DFT results

cubic Sc2O3, hydrogen interstitial / r²SCAN / Q_Bader(H), q = +1: 0.60 e / Q_Bader(H), q = -1: -0.61 e
Al7BN8 (Cm), hydrogen substituting for nitrogen, ordered alloy, 2a site coordinated by 1 B and 3 Al at an average distance of 1.83 Å / r²SCAN (remark: may be far off, from a poor partition) / Q_Bader(H), q = +2: -0.88 e / Q_Bader(H), q = 0: -0.77 e / Q_Bader(H), q = -1: -0.76 e / Q_Bader(H), q = -2: -0.76 e
interstitial H in a stack of orthorhombic Hf0.5Zr0.5O2 between W(001) electrodes with 6.0 more O per nm², at interface 1, within the outer electrode plane, coverage 7.5×10¹³ cm⁻² / HSE (remark: one site in one model) / net Bader charge of the H atom: -0.46 e
interstitial H in a heterostructure of monoclinic HfO2(001) between Ti3AlC(001) electrodes, electrode side of interface 1, 4.1 Å from the interface, 7.5×10¹³ /cm² / LAK (remark: one site in one model) / net Bader charge of the H atom: -0.97 e